First-principles data

When an extra Y atom in amorphous SiBCN with 8% H (Fermi level at mid-gap) is calculated with r2SCAN+rVV10 on r2SCAN geometries (remark: not checked against measurements; the glass is a bond-switching model; the cell was lower at charge 0, which isn't counted; the guest binds to a flaw of the glass in some cells), the thermodynamically stable charge state is 1 e. We ran r2SCAN on r2SCAN+rVV10 geometries on a C atom (in a molecule with no bond to the surface; bonded to H, O and C) of intact adsorbed butanal on (101) face of alpha-cristobalite SiO2 with 2.4 O-bound trimethylsilyl groups and 2.4 OH groups per square nanometre (surface concentration Γ = 0.61 nm⁻²) (remark: one of several forms of this termination; at best metastable, as a reacted form is lower) and found that its initial-state Bader charge of C (no core hole) is 0.98 e. We ran harmonic transition-state theory on rev-vdW-DF2 on the reaction MoO2Br2* + Si* -> MoO2Br* + SiBr* on silicon-terminated Mo3Si(110) precovered with 17.7 Si/nm² (slab area 1.35 × 10⁻¹⁴ cm² per cell) (remark: this method missed its lab check on clean surfaces' barriers; the surface itself rearranges; an adsorbed state may be short-lived; the layer rearranges into a higher form than its reference, and a lower one may exist; the search may have missed a lower arrangement of the layer; a lower path, on which other bonds change too, may exist; a lower minimum lies just before the saddle) and found that its lg(kf/s⁻¹) at 200 °C, site-normalised, unit coverages is 9.3, its lg(kf/s⁻¹) at 300 °C, site-normalised, unit coverages is 9.8 and its lg(kf/s⁻¹) at 400 °C, site-normalised, unit coverages is 10.2. When Ca substituting for Ga neighboring a Li interstitial in gallium nitride (charge +1, spin 1/2, about Cs symmetry, nucleus: Ga with 4 N at 1.91 to 2.00 Å, 2.0 Å from the atom with the most spin) is calculated with HSE06 hybrid DFT (remark: the isotropic part lacks core polarization), the principal value of A(⁶⁹Ga) closest to zero is -63.9 MHz, the middle principal value of A(⁶⁹Ga) by magnitude is -67.0 MHz and the principal value of A(⁶⁹Ga) with the greatest magnitude is -72.5 MHz.